DFT results

- breakdown of CNH2 already adsorbed on nickel (111) into NH2* and adsorbed C: r2SCAN+rVV10//rev-vdW-DF2 (remark: not checked against measurements) reaction energy (each species adsorbed separately) 0.49 eV
- bare (100) face of TiN, reaction acetone → C3H5O* + H* (by C-H scission, on the surface's metal atoms), 1.16 nm² supercell: RPBE//r2SCAN+rVV10 (remark: not checked against measurements) reaction energy (from the separated reactants to the adsorbed products) 0.21 eV
- reaction Mo((CH3)3CN)2(N(CH3)2)2* → Mo((CH3)3CN)2(CH3NCH2)(N(CH3)2)* + H* on Mo(111): RPBE//rev-vdW-DF2 (remark: this method puts whole depositions too far uphill) reaction energy (each species adsorbed separately) -0.71 eV
- bare Ru(0001), reaction TiCl4 → TiCl4* (between the inhibitors) at a full inhibitor layer of butanethiol (bound by BuSH → C4H9S* + ½ H2; 5.7 per nm²), less one molecule per cell,, 1.57 nm² cell: optB88-vdW//r2SCAN+rVV10 (remark: not checked against measurements; the inhibitors move aside, over an unknown barrier) reaction energy (from the separated reactants to the adsorbed products) -1.75 eV
- AlH(acac)* → AlH* + acac* on IrAl(110) (Al/Ir termination), acac: acetylacetonate: rev-vdW-DF2 (remark: this method puts whole depositions too far uphill; a bond is so stretched that an adsorbate may be little more than its pieces) reaction energy (each species adsorbed separately) 1.48 eV
- otherwise clean Si(001)-2×1, reaction H* + H* → H2(g) (recombinative desorption) at facing atoms of two dimer rows (Si-H and Si-H), 2.36 nm² cell: rev-vdW-DF2//r2SCAN+rVV10 (remark: not checked against measurements; a bare dimer is flat rather than buckled in some state; a state with two lone dangling bonds may have a lower, spin-polarized form) reaction energy (to the separated products) 1.43 eV
- SiHN(CH3)2_ad → N(CH3)2_ad + SiH_ad on ZrSi2(021) (Si-term., c < a < b): rev-vdW-DF2 (remark: not checked against measurements) reaction energy (each species adsorbed separately) -0.82 eV
- hydroxylated beta-Ga2O3 (010) surface with 5.8 terminal and 5.8 bridging OH groups per square nanometre, reaction O-H* + O-GaEt2* → (O)2GaEt* + C2H6 (later ligand exchange; following O-H* + GaEt3 → O-GaEt2* + C2H6; the grafted Ga is bonded to one O and one OH of the surface), 1.37 nm² surface cell: r2SCAN+rVV10 (remark: not checked against measurements) reaction energy (to the separated products) -0.19 eV, reaction energy (to the separated products, at the best site found) -0.36 eV, reaction energy (to the adsorbed products, before desorption) -0.58 eV, desorption energy of the gaseous product 0.40 eV
- a-Si3N4 with 4.3 NH2/nm² and 4.3 NH/nm², reaction [C6H4N3]* + MoO2Cl2 → Cl* + [C6H4N3]MoO2Cl at a full inhibitor layer of benzotriazole (bound by benzotriazole + NH2* → C6H4N3* + NH3; 3.4 per nm²), less one molecule per cell,, 1.16 nm² supercell: r2SCAN+rVV10 (remark: not checked against measurements; its edge-sharing tetrahedra may be unusually reactive; one patch of a glass that a learned potential made; the slab has a lower form) reaction energy (from the separated reactants to the adsorbed products) -0.21 eV, reaction energy (from the separated reactants to the separated products) 0.51 eV
- the reaction Al(Me-amd)Cl* → AlCl* + Me-amd* on Al/Sc-terminated Al3Sc(111), Me-amd: N,N'-dimethylacetamidinate: optB88-vdW//rev-vdW-DF2 (remark: this method puts whole depositions too far uphill) reaction energy (each species adsorbed separately) 0.20 eV
- CNH2* → NH2* + C* on Ru/Si-terminated RuSi(110) (CsCl structure): optB88-vdW//rev-vdW-DF2 (remark: not checked against measurements) reaction energy (each species adsorbed separately) 0.30 eV
- surface reaction Ni(CH2CHCH2)2* + H* ⟶ Ni(CH2CHCH2)* + CH3CHCH2* on the Al/Ni-terminated NiAl(110) slab: RPBE//rev-vdW-DF2 (remark: this method puts whole depositions too far uphill) reaction energy (each species adsorbed separately) -1.04 eV
- Cl-transfer step from adsorbed RhCl(PF3) to the Rh(211) surface, RhCl(PF3)* → Rh(PF3)* + Cl*: r2SCAN+rVV10//rev-vdW-DF2 (remark: this method puts whole depositions too far uphill; the slab's lower magnetic state isn't used) reaction energy (each species adsorbed separately) -0.18 eV
- splitting of surface-bound SiH2F into surface-bound SiHF and one hydrogen adatom on the silicon/titanium-terminated (131) face of C54 TiSi2 (a-axis shortest, c-axis longest): r2SCAN+rVV10//rev-vdW-DF2 (remark: not checked against measurements) reaction energy (each species adsorbed separately) 0.12 eV
- the reaction SiI3N(C(CH3)(NCH(CH3)2))(CH(CH3)2)* → SiI2N(C(CH3)(NCH(CH3)2))(CH(CH3)2)* + I* on Co/Si-terminated CoSi(100): optB88-vdW//rev-vdW-DF2 (remark: not checked against measurements; an adsorbate has partly split; a lower, chelated state may have been missed) reaction energy (each species adsorbed separately) -1.01 eV
- bare Pt(111), reaction MoO2Cl2 → MoO2Cl* + Cl* at a full inhibitor layer of trimethoxy(propyl)silane (bound by Si(nPr)(OMe)3 → SiC6H15O3* + ½ H2; 1.8 per nm²), less one molecule per cell,, 1.67 nm² cell: rev-vdW-DF2//r2SCAN+rVV10 (remark: not checked against measurements) reaction energy (from the separated reactants to the adsorbed products) -1.86 eV
- elementary step SiI2CH3* → SiICH3* + I* on Si-terminated MoSi2(10-11) (hexagonal phase): rev-vdW-DF2 (remark: not checked against measurements; the surface itself rearranges) reaction energy (each species adsorbed separately) -0.86 eV
- splitting of chemisorbed SiH2F into adsorbed SiHF and a hydrogen adatom on Si-terminated CoSi2(111): r2SCAN+rVV10//rev-vdW-DF2 (remark: not checked against measurements) reaction energy (each species adsorbed separately) -0.53 eV
- loss of one H atom from adsorbed COH to the surface, forming CO* and H*, on Si-terminated WSi2(112) in the tetragonal phase: r2SCAN+rVV10//rev-vdW-DF2 (remark: not checked against measurements) reaction energy (each species adsorbed separately) -0.50 eV
- reaction Ru(cyclo[CCHCHCHCHCH])(chd)* → Ru(chd)* + cyclo[CCHCHCHCHCH]* on Al-terminated RuAl(100), chd: 1,3-cyclohexadiene: RPBE//rev-vdW-DF2 (remark: this method puts whole depositions too far uphill) reaction energy (each species adsorbed separately) -0.40 eV
- splitting of chemisorbed AlClI3 into adsorbed AlClI2 and an iodine adatom on Al-terminated Al3Ta(110): optB88-vdW//rev-vdW-DF2 (remark: this method puts whole depositions too far uphill; a bond is so stretched that an adsorbate may be little more than its pieces) reaction energy (each species adsorbed separately) -0.73 eV
- a-TiO2 with an OH site density of 4.1 sites/nm², reaction O-[C5H13O2Si]* + MoO2Cl2 → O-MoOCl2(O[C5H13O2Si])* at a full inhibitor layer of trimethoxy(propyl)silane (bound by Si(nPr)(OMe)3 + H* → SiC5H13O2* + CH4O; 2.0 per nm²), 1.46 nm² supercell: r2SCAN+rVV10 (remark: not checked against measurements; one patch of a glass that a learned potential made) reaction energy (from the separated reactants to the adsorbed products) -0.55 eV
- the reaction CHC* → CH* + C* on Si-terminated Mo5Si3(110): optB88-vdW//rev-vdW-DF2 (remark: not checked against measurements) reaction energy (each species adsorbed separately) 0.29 eV
- CH3OH* dissociation to CH3* + OH* on NiSi2(111)-Si: optB88-vdW//rev-vdW-DF2 (remark: not checked against measurements) reaction energy (each species adsorbed separately) -2.14 eV
- Re(0001) with 3.8 F/nm² on the terrace, etch step *ReF2 + *F → ReF3(g) (the Re is an adatom, and takes F from the terrace), 1.05 nm² surface cell: RPBE//r2SCAN+rVV10 (remark: not checked against measurements; a structure isn't fully relaxed) reaction energy (to the adsorbed products, before desorption) -0.02 eV
- bare (110) face of RuO2, reaction H2 → H* + H*, 1.18 nm² supercell: r2SCAN+rVV10 (remark: not checked against measurements; r2SCAN+rVV10's magnetism here may be an artefact) reaction energy (from the separated reactants to the adsorbed products) -1.10 eV
- W (110), bare, reaction [C4H10N]* + MoCl5 → Cl* + [C4H10N]MoCl4 at a full inhibitor layer of butylamine (bound by BuNH2 → C4H10N* + ½ H2; 6.1 per nm²), 1.48 nm² supercell: rev-vdW-DF2//r2SCAN+rVV10 (remark: not checked against measurements; other bonds change too) reaction energy (from the separated reactants to the adsorbed products) -0.37 eV, reaction energy (from the separated reactants to the separated products) 0.32 eV
- the reaction SiF3N(CH3)2* → N(CH3)2* + SiF3* on Si-terminated Mo3Si(110): r2SCAN+rVV10//rev-vdW-DF2 (remark: not checked against measurements) reaction energy (each species adsorbed separately) -0.29 eV
- the reaction TaCp(CO)* → Ta(Cp)* + CO* on N-terminated ε-TaN(10-11): optB88-vdW//rev-vdW-DF2 (remark: this method puts whole depositions too far uphill) reaction energy (each species adsorbed separately) 1.09 eV
- bare Cu(111), reaction F* + H* → HF (ligand's removal by adsorbed hydrogen; following HF → F* + H*), 0.88 nm² cell: r2SCAN+rVV10 (remark: not checked against measurements) reaction energy (to the separated products) 0.74 eV, reaction energy (to the adsorbed products, before desorption) 0.54 eV, desorption energy of the gaseous product 0.20 eV
- methylated a-SiO2 representing SiOCH, with surface densities of 2.8 nm⁻² for Si-CH3 and 1.4 nm⁻² for OH, reaction O-H* + SiMe3(OMe) → O-SiMe3* + MeOH (SiMe3(OMe) = methoxytrimethylsilane), 1.45 nm² supercell: optB88-vdW//r2SCAN+rVV10 (remark: not checked against measurements; one patch of a glass that a learned potential made; the slab may have a lower form) reaction energy (from the separated reactants to the adsorbed products) -1.06 eV, reaction energy (from the separated reactants to the separated products) -0.53 eV, desorption energy of the gaseous product 0.54 eV
- the reaction MoOBr* → MoO* + Br* on Mo/N-terminated β-Mo2N(001): rev-vdW-DF2 (remark: this method puts whole depositions too far uphill) reaction energy (each species adsorbed separately) 0.67 eV